DFT results

crystal	system	method	remark	result
Mo(CO)6 adsorbed on Si-terminated tetragonal MoSi2(112) precovered with 4.8 I per nm²	1.65 nm² cell	optB88-vdW//rev-vdW-DF2	the same calculation in rev-vdW-DF2 missed its lab check on clean surfaces	adsorption energy (negative values indicate binding) -0.51 eV
aniline adsorbed on 4H-SiC(000-1), with one H on each top C atom	molecularly adsorbed at 1.02 per nm²	rev-vdW-DF2//r2SCAN+rVV10	not checked against measurements	E_ads (negative for stable adsorption) -0.47 eV
hexafluorobutadiene adsorbed on fluorinated bixbyite In2O3(111), with 3.4 bridging F per nm²	molecularly adsorbed at 0.56 per nm²	RPBE-D3//r2SCAN+rVV10	not checked against measurements; electrons probably enter the slab's conduction band, so it's sensitive to the cell and method; a lower structure may have been missed; a bond of the surface opens	E_ads (negative for stable adsorption) -1.22 eV
MoO2Cl2 adsorbed on the Si-terminated Mo3Si(110) surface precovered with 17.7 Si atoms/nm²	slab cell with a surface area of 1.35 nm²	r2SCAN+rVV10//rev-vdW-DF2	the same calculation in rev-vdW-DF2 missed its lab check on clean surfaces; the surface itself rearranges; the layer rearranges into a higher form than its reference, and a lower one may exist; an adsorbed state may be short-lived; the search may have missed a lower arrangement of the layer	adsorption energy (negative values indicate binding) -2.90 eV
Al(CH3)2Cl adsorbed on the mixed aluminum/cobalt-terminated (110) face of CoAl already covered with 3.3 PF3 species per square nanometer	slab cell with a surface area of 0.91 nm²	r2SCAN+rVV10//rev-vdW-DF2	the same calculation in rev-vdW-DF2 missed its lab check on clean surfaces; an adsorbate has partly split; the slab's lower magnetic state isn't used	adsorption energy (negative values indicate binding) -1.66 eV
CH3CH2I adsorbed on Mo(110) precovered with 1.8 CH2CHCHCH2 per nm²	1.12 nm² cell	r2SCAN+rVV10//rev-vdW-DF2	the same calculation in rev-vdW-DF2 missed its lab check on clean surfaces; the layer has a lower arrangement that the search missed	adsorption energy (negative values indicate binding) -1.37 eV; change in adsorbate binding energy from the clean surface (positive = weakened, negative = strengthened) 0.18 eV
TiBr4 adsorbed on Al-terminated γ-TiAl(110) precovered with 3.7 CH3CH(CH2)CH3 per nm²	slab cell with a surface area of 1.37 nm²	RPBE//rev-vdW-DF2	the same calculation in rev-vdW-DF2 missed its lab check on clean surfaces; the surface itself rearranges; may include the slab's own magnetism; the program warned about an electronic state; an adsorbed state may be short-lived; may include a further rebuilding of the surface	adsorption energy (negative values indicate binding) 0.14 eV
SiH3NMe2 adsorbate on the bare Ag(111) surface	molecularly adsorbed at 0.87 per nm²	r2SCAN+rVV10	this method missed its lab check	E_ads (negative for stable adsorption) -0.82 eV
AlCl3 on PF3-covered, Al-terminated RuAl(100) (PF3 coverage 1.9 nm⁻²)	slab cell with a surface area of 1.07 nm²	optB88-vdW//rev-vdW-DF2	the same calculation in rev-vdW-DF2 missed its lab check on clean surfaces	adsorption energy (negative values indicate binding) -2.56 eV; change in adsorbate binding energy from the clean surface (positive = weakened, negative = strengthened) 0.02 eV
H2 adsorbed on Ru(10-15) precovered with 1.8 dmpd per nm²	1.69 nm² cell, dmpd: 2,4-dimethylpentadienyl	r2SCAN+rVV10//rev-vdW-DF2	the same calculation in rev-vdW-DF2 missed its lab check on clean surfaces; an adsorbed state may be short-lived; it may split as it lands	adsorption energy (negative values indicate binding) -0.71 eV
GaMe3 adsorbed on bare α-Al2O3(1-102)	molecularly adsorbed at 0.82 per nm²	RPBE-D3//r2SCAN+rVV10	not checked against measurements	E_ads (negative for stable adsorption) -1.42 eV
NH3 adsorbed on Ir(111) precovered with 7.8 Cl per nm²	1.03 nm² cell	optB88-vdW//rev-vdW-DF2	the same calculation in rev-vdW-DF2 missed its lab check on clean surfaces; the layer rearranges into a higher form than its reference, and a lower one may exist; the search may have missed a lower arrangement of the layer	adsorption energy (negative values indicate binding) -1.60 eV; change in adsorbate binding energy from the clean surface (positive = weakened, negative = strengthened) -0.33 eV